Calculations on inverse spinel magnesium gallate (Imma) with HSE06@PBE yield a calculated energy gap of 4.1 eV. With LAK, we obtain for KLaRu$_{2}$O$_{6}$ (I$\bar{4}$2m) ((001)-plane biaxial strain: +1.5%) a calculated energy gap of 0.0 eV.